Calculated properties

1. low-density a-InGaZnO₄ (ρ = 5.24 g/cm³), In atom (bonded to 6 O; 3.76 Å from the defect) at interstitial H (charge -1; as H on metal; nearest metals In at 1.8 Å, In at 1.9 Å, Zn at 2.8 Å, Zn at 3.0 Å and Zn at 3.3 Å): r2SCAN meta-GGA (remark: not checked against measurements; a learned potential made the glass; usually not the lowest form at this charge; includes a lasting rearrangement of the glass; without the cell's charged background, about 0.2 eV higher per unit of positive charge; with the core hole its sign may differ) In 1s BE shift (initial state only) vs. mean In BE of the defect-free film -0.38 eV, initial-state ΔBE(In 1s) vs. the same atom without the defect 0.15 eV
2. amorphous ternary oxide containing indium and gallium in a mole ratio of 3 to 1, In atom (bonded to 6 O; 2.76 Å from the defect) at interstitial H (charge -1; as a hydroxyl; nearest metals In at 2.6 Å, In at 2.6 Å, In at 2.6 Å, In at 2.8 Å and In at 3.1 Å): r2SCAN meta-GGA (remark: not checked against measurements; a learned potential made the glass; it may ionize in a larger cell; metals trap two of the electrons, and in HSE06 such forms are almost never as stable as charge +1; includes a lasting rearrangement of the glass; without the cell's charged background, about 0.2 eV higher per unit of positive charge; with the core hole its sign may differ) In 1s BE shift (initial state only) vs. mean In BE of the defect-free film -0.53 eV, initial-state ΔBE(In 1s) vs. the same atom without the defect 0.00 eV
3. a-In₂O₃, In atom (bonded to 5 O; 2.69 Å from the defect) at interstitial H (charge +1; as a hydroxyl; nearest metals In at 2.6 Å, In at 2.7 Å, In at 2.8 Å, In at 2.9 Å and In at 3.1 Å): r2SCAN meta-GGA (remark: not checked against measurements; a learned potential made the glass; without the cell's charged background, about 0.2 eV higher per unit of positive charge; with the core hole its sign may differ) In 1s BE shift (initial state only) vs. mean In BE of the defect-free film 0.56 eV, initial-state ΔBE(In 1s) vs. the same atom without the defect 0.40 eV
4. amorphous In-Ga-Zn oxide (In:Ga:Zn = 2:1:1), In atom (bonded to 6 O and 1 H; to 6 O without the defect; 2.44 Å from the defect) at interstitial H (charge -1; as H on metal; nearest metals Zn at 1.6 Å, In at 2.0 Å, In at 2.4 Å, Zn at 2.8 Å and Ga at 3.7 Å): r2SCAN meta-GGA (remark: not checked against measurements; a learned potential made the glass; usually not the lowest form at this charge; includes a lasting rearrangement of the glass; without the cell's charged background, about 0.2 eV higher per unit of positive charge; with the core hole its sign may differ) In 1s BE shift (initial state only) vs. mean In BE of the defect-free film -0.09 eV, initial-state ΔBE(In 1s) vs. the same atom without the defect 0.21 eV